Simulation summary

According to r²SCAN, Ni4IrZn3 (space group Pmma) has a states at the Fermi level of 0.73 per eV per atom. At the r²SCAN level, Ba2Zn2In (space group Immm) shows a states at the Fermi level of 0.72 per eV per atom. According to r²SCAN, TiMnSi2 (space group Immm) has a states at the Fermi level of 0.42 per eV per atom. At the r²SCAN level, Pd2Zn (space group P-3m1) shows a states at the Fermi level of 0.25 per eV per atom. At the r²SCAN level, HfMn3B2 (space group P6/mmm) shows a states at the Fermi level of 0.44 per eV per atom. According to r²SCAN, Sc2CoZn (space group Fm-3m) has a states at the Fermi level of 0.53 per eV per atom. At the r²SCAN level, Zr4RhAl (space group I422) shows a states at the Fermi level of 0.80 per eV per atom. At the r²SCAN level, MnRh14Cu (space group P4/mmm) shows a states at the Fermi level of 1.26 per eV per atom. At the r²SCAN level, TiCoRhIr (space group Pmmm) shows a states at the Fermi level of 0.65 per eV per atom. At the r²SCAN level, Rh2Pt6Cu (space group C2/m) shows a states at the Fermi level of 1.15 per eV per atom. According to r²SCAN, CaMg2Cu2Ge2 (space group R-3m) has a states at the Fermi level of 0.21 per eV per atom. According to r²SCAN, Sr2Ga3Al4Sn (space group P-4m2) has a states at the Fermi level of 0.22 per eV per atom.